{"formula": "monoclinic AgCrF₄", "sg": "P2₁/c", "xc": "r²SCAN+U", "ρ [g/cm³]": 4.96, "energy relative to competing phases [meV/atom]": 17}
{"formula": "Mg2FeH6", "sg": "Fm-3m", "xc": "DFT (r2SCAN)", "ρ [g/cm³]": 2.85, "energy relative to competing phases [meV/atom]": -132, "cohesive energy Ec [eV/atom]": 2.78, "observed": "density 2.72 g/cm³"}
{"formula": "cubic double perovskite Ba₂YRuO₆", "xc": "DFT (r2SCAN)", "ρ [g/cm³]": 6.39, "energy relative to competing phases [meV/atom]": -71, "cohesive energy Ec [eV/atom]": 5.91}
{"formula": "tetragonal K₂CrBr₄", "sg": "P4/mmm", "xc": "r²SCAN+rVV10", "ρ [g/cm³]": 3.19, "energy relative to competing phases [meV/atom]": 24, "cohesive energy Ec [eV/atom]": 3.18}
{"formula": "hexagonal Gd₆PtAg₂", "sg": "P6̄2m", "xc": "DFT (r2SCAN)", "ρ [g/cm³]": 9.08, "cohesive energy Ec [eV/atom]": 4.36, "DOS at the Fermi level [per eV per atom]": 0.96}
{"formula": "tetragonal Sc₂BC₂", "sg": "I4/mmm", "xc": "DFT (r2SCAN)", "ρ [g/cm³]": 3.50, "energy relative to competing phases [meV/atom]": -23, "cohesive energy Ec [eV/atom]": 6.60, "DOS at the Fermi level [per eV per atom]": 0.35}
{"formula": "hexagonal Pd₆Al₂Si", "sg": "P6̄2m", "xc": "DFT (r2SCAN)", "ρ [g/cm³]": 9.22, "energy relative to competing phases [meV/atom]": 20, "cohesive energy Ec [eV/atom]": 4.81, "DOS at the Fermi level [per eV per atom]": 0.34}
{"formula": "orthorhombic Rb₂LiAs", "sg": "Cmcm", "xc": "r²SCAN+rVV10", "ρ [g/cm³]": 3.17, "energy relative to competing phases [meV/atom]": -8, "cohesive energy Ec [eV/atom]": 2.16}
{"formula": "monoclinic BiTaO₃S", "sg": "P2₁/m", "xc": "DFT (PBE)", "ρ [g/cm³]": 7.36, "energy relative to competing phases [meV/atom]": 53, "cohesive energy Ec [eV/atom]": 5.74}
{"formula": "MgFeGe", "sg": "P4/nmm", "case": "no spin", "xc": "DFT (r2SCAN)", "ρ [g/cm³]": 5.48, "cohesive energy Ec [eV/atom]": 3.41, "DOS at the Fermi level [per eV per atom]": 0.766}
{"formula": "TiBe2Ge", "sg": "I4/mmm", "xc": "DFT (r2SCAN)", "ρ [g/cm³]": 4.72, "cohesive energy Ec [eV/atom]": 4.19, "DOS at the Fermi level [per eV per atom]": 0.49}
{"formula": "HoPd4Au2Hg", "sg": "I4/mmm", "xc": "vdW-DF3-opt2", "ρ [g/cm³]": 14.37, "energy relative to competing phases [meV/atom]": 4, "DOS at the Fermi level [per eV per atom]": 0.24}
{"formula": "cubic ThSe", "sg": "Fm3̄m", "xc": "DFT (r2SCAN)", "ρ [g/cm³]": 9.84, "cohesive energy Ec [eV/atom]": 5.95, "DOS at the Fermi level [per eV per atom]": 0.72, "observed": "density 10.2 g/cm³ (NaCl type, X-ray density, X-ray diffraction)"}
{"formula": "hexagonal TiAuAl", "sg": "P6₃/mmc", "xc": "DFT (r2SCAN)", "ρ [g/cm³]": 9.19, "cohesive energy Ec [eV/atom]": 4.46, "DOS at the Fermi level [per eV per atom]": 0.57}
{"formula": "tetragonal AlRuO₄", "sg": "P4̄2₁m", "xc": "DFT (r2SCAN)", "ρ [g/cm³]": 5.44, "energy relative to competing phases [meV/atom]": -9, "cohesive energy Ec [eV/atom]": 5.53}
{"formula": "ScPaF8", "sg": "P422", "xc": "r²SCAN+rVV10", "ρ [g/cm³]": 6.02, "energy relative to competing phases [meV/atom]": -22, "cohesive energy Ec [eV/atom]": 5.94}
{"formula": "Y2MgO2Br4", "sg": "P21/m", "xc": "DFT (r2SCAN)", "ρ [g/cm³]": 4.39, "energy relative to competing phases [meV/atom]": 23, "cohesive energy Ec [eV/atom]": 5.03}
{"formula": "tetragonal KMoF₄", "sg": "P4/mmm", "xc": "r²SCAN+U", "ρ [g/cm³]": 3.14, "energy relative to competing phases [meV/atom]": 85}
{"formula": "NbTcS2Br2", "sg": "Imm2", "xc": "DFT (r2SCAN)", "ρ [g/cm³]": 5.36, "energy relative to competing phases [meV/atom]": 28, "cohesive energy Ec [eV/atom]": 4.55, "DOS at the Fermi level [per eV per atom]": 0.18}
{"formula": "orthorhombic Ag₅O(SO₄)₂", "sg": "Imm2", "xc": "DFT (r2SCAN)", "ρ [g/cm³]": 5.50, "cohesive energy Ec [eV/atom]": 3.67}
{"formula": "tetragonal TlBr₂", "sg": "I4₁/a", "xc": "r²SCAN+rVV10", "ρ [g/cm³]": 5.73, "energy relative to competing phases [meV/atom]": -4, "cohesive energy Ec [eV/atom]": 2.48}
{"formula": "monoclinic KSi₂O₄I", "sg": "P2₁/m", "xc": "r²SCAN+rVV10", "ρ [g/cm³]": 2.79, "energy relative to competing phases [meV/atom]": 53, "cohesive energy Ec [eV/atom]": 5.59}
{"formula": "monoclinic K₃LiPd₂O₆", "sg": "C2/m", "case": "nonmagnetic calculation", "xc": "DFT (PBE)", "ρ [g/cm³]": 4.63, "cohesive energy Ec [eV/atom]": 3.58}
{"formula": "rhombohedral La₂NiCoO₆", "sg": "R3̄", "xc": "r²SCAN+U", "ρ [g/cm³]": 7.13, "energy relative to competing phases [meV/atom]": -13}
{"formula": "orthorhombic BaMgTe₂", "sg": "Pnma", "xc": "r²SCAN+rVV10", "ρ [g/cm³]": 4.77, "energy relative to competing phases [meV/atom]": 29, "cohesive energy Ec [eV/atom]": 3.81}
{"formula": "Zr2TeSe", "sg": "R3m", "xc": "DFT (r2SCAN)", "ρ [g/cm³]": 7.24, "energy relative to competing phases [meV/atom]": 217, "cohesive energy Ec [eV/atom]": 5.12, "DOS at the Fermi level [per eV per atom]": 0.51}
{"formula": "orthorhombic Cs₂SrCaBi₂", "sg": "Pccm", "xc": "r²SCAN+rVV10", "ρ [g/cm³]": 4.80, "energy relative to competing phases [meV/atom]": 3, "cohesive energy Ec [eV/atom]": 2.71}
{"formula": "Tl4GeTe4", "sg": "P-421c", "case": "no spin", "xc": "r²SCAN+rVV10", "ρ [g/cm³]": 7.01, "cohesive energy Ec [eV/atom]": 2.84}
{"formula": "cubic NaRuP₃", "sg": "P2₁3", "xc": "r²SCAN+rVV10", "ρ [g/cm³]": 4.00, "energy relative to competing phases [meV/atom]": 193, "cohesive energy Ec [eV/atom]": 4.12}
{"formula": "Hf6Pt2O", "sg": "I4/mmm", "xc": "DFT (r2SCAN)", "ρ [g/cm³]": 15.13, "cohesive energy Ec [eV/atom]": 6.93, "DOS at the Fermi level [per eV per atom]": 0.61}
{"formula": "tetragonal Re₂SiAs₂", "sg": "P4̄c2", "xc": "r²SCAN+rVV10", "ρ [g/cm³]": 12.03, "energy relative to competing phases [meV/atom]": 162, "cohesive energy Ec [eV/atom]": 5.44}
{"formula": "SbBr4Cl", "sg": "C2/m", "xc": "r²SCAN+D4", "ρ [g/cm³]": 3.56, "energy relative to competing phases [meV/atom]": 44}